First-principles data

Crystal  Space group  Method  Result  expt.
CsIrF4  P4/mbm, tetragonal  r2SCAN+rVV10  ρ_calc 6.75 g/cc; energy relative to competing phases 103 meV/atom; crystal binding energy relative to isolated atoms 4.09 eV per atom  -
AgBi2CuSe4  Imma  r²SCAN  ρ_calc 7.94 g/cc; energy relative to competing phases 74 meV/atom; crystal binding energy relative to isolated atoms 2.93 eV per atom  -
KIr4O8  I4/m, tetragonal  GGA-PBE  ρ_calc 9.60 g/cc; energy relative to competing phases 34 meV/atom; crystal binding energy relative to isolated atoms 5.09 eV per atom; D(EF) 0.76 per eV per atom  -
Ba5PdCd2  Fmmm  r²SCAN  ρ_calc 5.03 g/cc; energy relative to competing phases 31 meV/atom; crystal binding energy relative to isolated atoms 2.38 eV per atom; D(EF) 0.74 per eV per atom  -
BaHgSn  P-6m2  r²SCAN  ρ_calc 7.31 g/cc; crystal binding energy relative to isolated atoms 2.59 eV per atom; D(EF) 0.32 per eV per atom  -
Cs3PdAu  Pnma  GGA-PBE  ρ_calc 4.33 g/cc; energy relative to competing phases 53 meV/atom; crystal binding energy relative to isolated atoms 1.86 eV per atom  -
SrWO4 (strontium tungstate)  I4_1/amd, tetragonal  r²SCAN  ρ_calc 5.49 g/cc; energy relative to competing phases 49 meV/atom; crystal binding energy relative to isolated atoms 6.36 eV per atom  SrWO4 (scheelite, I41/a): density 6.35 g/cm³ (calculated from X-ray cell)
K2PdICl4  P2_1/c, monoclinic  r²SCAN  ρ_calc 3.13 g/cc; energy relative to competing phases 36 meV/atom; crystal binding energy relative to isolated atoms 2.91 eV per atom  -
EuAl2Te4  I422, tetragonal  GGA-PBE  ρ_calc 5.14 g/cc; energy relative to competing phases 15 meV/atom; crystal binding energy relative to isolated atoms 3.44 eV per atom  -
CdCrSe2  Cm, monoclinic  r²SCAN  ρ_calc 5.55 g/cc; crystal binding energy relative to isolated atoms 3.03 eV per atom; D(EF) 0.035 per eV per atom  -
Mn2TiO4 (manganese orthotitanate)  R3m, rhombohedral  r2SCAN+U  ρ_calc 4.49 g/cc; energy relative to competing phases 68 meV/atom  Mn2TiO4 (β, cubic spinel, Fd-3m): density 4.49 g/cm³ (X-ray density)
Li3H(NH2)2  P1, triclinic  r²SCAN  ρ_calc 1.03 g/cc; energy relative to competing phases 47 meV/atom; crystal binding energy relative to isolated atoms 3.10 eV per atom  -
Ba2LaCuTiO7  I4mm, tetragonal  r²SCAN  ρ_calc 6.44 g/cc; energy relative to competing phases 25 meV/atom; crystal binding energy relative to isolated atoms 5.87 eV per atom  -
1T-platinum ditelluride  -  r2SCAN+rVV10  ρ_calc 9.97 g/cc; crystal binding energy relative to isolated atoms 4.14 eV per atom; D(EF) 0.403 per eV per atom  density 10.16 g/cm³ (moncheite)
Na6Ru3O10  C2, monoclinic  r²SCAN  ρ_calc 4.36 g/cc; crystal binding energy relative to isolated atoms 4.34 eV per atom  -
PbS (lead sulfide)  R3m, rhombohedral  GGA-PBE  ρ_calc 4.62 g/cc; energy relative to competing phases 103 meV/atom; crystal binding energy relative to isolated atoms 3.45 eV per atom  PbS (Fm-3m): cohesive energy 574.2 kJ/mol (standard enthalpy of atomisation at 298 K); PbS (galena, Fm-3m): density 7.58 g/cm³
Ta3Co  Fm-3m, cubic  GGA-PBE  ρ_calc 15.39 g/cc; energy relative to competing phases 205 meV/atom; crystal binding energy relative to isolated atoms 7.34 eV per atom; D(EF) 0.71 per eV per atom  -
LuYPt2In  P42/mnm  r²SCAN  ρ_calc 11.93 g/cc; energy relative to competing phases 50 meV/atom; crystal binding energy relative to isolated atoms 5.62 eV per atom; D(EF) 0.56 per eV per atom  -
Ba2TeBrCl2  I4/mmm, tetragonal  r²SCAN  ρ_calc 4.18 g/cc; energy relative to competing phases 69 meV/atom; crystal binding energy relative to isolated atoms 4.13 eV per atom  -
NaAlTe2  I4/mcm, tetragonal  r2SCAN+rVV10  ρ_calc 4.42 g/cc; crystal binding energy relative to isolated atoms 3.28 eV per atom  -
K2NiAs2  Cmcm  GGA-PBE  ρ_calc 3.36 g/cc; crystal binding energy relative to isolated atoms 2.79 eV per atom; D(EF) 0.65 per eV per atom  -
Sr4Sn3VO12  P2_1/m, monoclinic  r2SCAN+U  ρ_calc 6.16 g/cc  -
Ta4Co2Cu3Al3  Amm2  GGA-PBE  ρ_calc 10.92 g/cc; energy relative to competing phases 57 meV/atom; crystal binding energy relative to isolated atoms 5.54 eV per atom; D(EF) 1.13 per eV per atom  -
SmCd3  P6_3/mmc, hexagonal  r²SCAN  ρ_calc 8.45 g/cc; energy relative to competing phases -3 meV/atom; D(EF) 0.50 per eV per atom  -
Cr3Co3SiAs2  P-62m, hexagonal  GGA-PBE  ρ_calc 7.47 g/cc; energy relative to competing phases 19 meV/atom; crystal binding energy relative to isolated atoms 4.47 eV per atom; D(EF) 0.58 per eV per atom  -
Sr3PrMn4O12  Amm2, orthorhombic  r²SCAN  ρ_calc 6.09 g/cc; energy relative to competing phases 7 meV/atom; D(EF) 0.06 per eV per atom  -
CaNiGa2  Cmcm, orthorhombic  GGA-PBE  ρ_calc 5.37 g/cc; energy relative to competing phases -7 meV/atom; crystal binding energy relative to isolated atoms 3.48 eV per atom; D(EF) 0.49 per eV per atom  -
BaAgCu2O4  Cmmm, orthorhombic  r2SCAN+rVV10  ρ_calc 5.98 g/cc; crystal binding energy relative to isolated atoms 4.31 eV per atom; D(EF) 0.119 per eV per atom  -
NaScIn2F6  Fm-3m, cubic  r²SCAN  ρ_calc 4.34 g/cc; crystal binding energy relative to isolated atoms 4.52 eV per atom  -
Ni2PdPt  I4/mmm  GGA-PBE  ρ_calc 13.06 g/cc; energy relative to competing phases 20 meV/atom; crystal binding energy relative to isolated atoms 4.73 eV per atom; D(EF) 1.54 per eV per atom  -
Fe3Ir2  R-3m, rhombohedral  r²SCAN  ρ_calc 13.94 g/cc; crystal binding energy relative to isolated atoms 5.74 eV per atom; D(EF) 0.645 per eV per atom  -
WOs2Rh2  Cmcm, orthorhombic  r²SCAN  ρ_calc 18.08 g/cc; crystal binding energy relative to isolated atoms 7.12 eV per atom; D(EF) 0.57 per eV per atom  -